ωB97M-V/C-PCM//B3LYP-D4 run on aqueous-phase Si–O bond scission by HF + H3O⁺ in the SiO2 model cluster SiF3-OSi(OH)F2, 3 further explicit waters, etchant at 1 mol/L, its parts already together, associative path (remark: this method missed its lab check) finished: Gibbs free energy of the fourth transition state (Si-O bond cleavage) relative to the separated reactants at 25 °C = 49.4 kJ mol⁻¹, ΔG(separated reactants → product complex) at 25 °C = 45.7 kJ mol⁻¹
r2SCAN-D4/SMD//B3LYP-D4 run on reaction in which H2O2 in water oxidizes the indium–phosphorus bond of the InP model cluster In(OH)2(H2O)-PH2, 3 further explicit waters, etchant at 1 mol/L, multistep oxidation (remark: this method missed its lab check; includes the metal's uptake of water; the metal may hold too few waters) finished: free energy of TS4 (2 hydrogen transfers) relative to the isolated reactants at 25 °C = -316.0 kJ mol⁻¹, Gibbs energy of the fourth intermediate relative to the separated reactants (with the bond whole and a new group other than water on the metal after the oxidant has split, 25 °C) = -309.0 kJ/mol, ΔG of TS5 (In–P cleavage) vs. separated reactants at 25 °C = -297.3 kJ mol⁻¹
r2SCAN-D4/SMD//B3LYP-D4 run on aqueous Si–N cleavage of the Si(NH2)3-N(SiH3)2 cluster model of SiN_x with water as the reactant and H2SO4 as the promoter, 3 further explicit waters, etchant at 1 mol/L, its parts already together, associative path (remark: this method missed its lab check) finished: Gibbs free energy of the fourth transition state (Si-N bond cleavage) relative to the separated reactants at 25 °C = -42.8 kJ mol⁻¹